Computed values

Q: What does B3LYP-D4/C-PCM give for the water-only wet etch step on an oxidized Nb nitride surface (cluster NbO(OH)2-NHNbO(OH)2, Nb-N bond hydrolyzed) (3 further explicit waters, in pure water, hydrolysis) (remark: this method missed its lab check; the metal has fewer neighbors than in many solids, so may react far more easily than its film; the metal may hold too few waters; ωB97M-V's barriers on metals are below measured ones; forms with a further bridge, which can be much lower, were left out)?
A: The rise in G at 25 °C evaluated between the same two points as the ωB97M-V barrier is 22.6 kJ mol⁻¹.

Task: estimate the LAK with a full core hole on r2SCAN geometries result for an O atom (neighbours Ga at 1.80 Å (which has 4 O), In at 2.18 Å (6 O), In at 2.19 Å (6 O)) in amorphous oxide with a metal composition of In:Ga:Zn = 5:1:3 (defect-free, quenched sample 6, 1 eV broadening, energy scale calibrated to ZnO's measured peak) (remark: not checked against measurements; a learned potential made the glass).
Answer: O K-edge XAS peak cross-section (1st of 3 peaks) 1.18 Mb, O K-edge XANES peak height (absolute cross section, 2nd of 3 peaks) 0.70 Mb and peak absorption cross section σ_peak at the oxygen K edge (3rd peak out of 3) 0.33 Mb

Q: What does PBEsol give for Pt(i) migration in Si2N2O (space group Cmc21) (path: the lowest for long-range travel along one line, charge 0) (remark: not checked against measurements)?
A: The migration barrier E_m is 0.75 eV.

Task: estimate the B3LYP-D4/C-PCM result for the aqueous cleavage of the Ge-N bond of Ge(OH)3-NHGeH3 (a cluster model of germanium oxynitride) by H2O2 (keeping its O-O bond) (3 further explicit waters, etchant at 1 mol/L, associative path) (remark: this method missed its lab check).
Answer: rise in G at 25 °C evaluated between the same two points as the ωB97M-V barrier 51.2 kJ mol⁻¹

Task: estimate the LAK on r2SCAN geometries result for an O atom (bonded to 1 Ga and 3 Zn; 3.15 Å from the defect) at interstitial H (charge -1; as H on metal; nearest metals Zn at 1.8 Å, Zn at 1.8 Å, Zn at 2.6 Å, Zn at 2.8 Å and Zn at 2.8 Å) in non-crystalline Ga-Zn oxide of metal composition Ga:Zn = 1:5 (remark: such values missed their lab check; a learned potential made the glass; usually not the lowest form at this charge).
Answer: oxygen-17 quadrupolar coupling C_Q 1.90 MHz

Q: What does ωB97M-V/C-PCM//B3LYP-D4 give for neutral Si–O bond hydrolysis in Si(OH)2F–OSi(OH)3 (SiO2 cluster model) in water (1 further explicit water, in pure water, associative path) (remark: this method missed its lab check; in ωB97M-V/SMD it lies below a neighboring minimum, so is no barrier from that side)?
A: The free energy at 25 °C of the third activated complex (cleavage of the Si-O bond) with the separated reactants taken as zero is 49.4 kJ mol⁻¹.

Task: estimate the r2SCAN result for the hydrogen–hydrogen complex (H(i)–H(i)) in bixbyite Y2O3 (charge 0, C1 symmetry, local vibrational mode: the 6th highest of 6, a bend or wag of H across its bond to O) (remark: the structure may be metastable in r2SCAN).
Answer: harmonic isotopic shift on replacing ¹⁶O with ¹⁸O at a site 0.98 Å from the defect's H -1.2 cm⁻¹

Q: What does DD-PBE0 on HSE06 geometries give for Ca on Zr's site next to Ta on Zr's site in monoclinic ZrO2 (space group P21/c) (charge -2, spin 1/2, about C1 symmetry, nucleus: O with 3 Zr at 2.10 to 2.31 Å and 1 Ta at 2.24 Å, 2.24 Å from the atom with the most spin)?
A: The ¹⁷O A_iso is -0.01 MHz, the axial component of the ¹⁷O hyperfine tensor, (A∥ − A_iso)/2 is -3.72 MHz, the oxygen-17 quadrupole coupling constant (QCC) is -1.10 MHz and the Voronoi spin population of the atom is 0.039 electrons.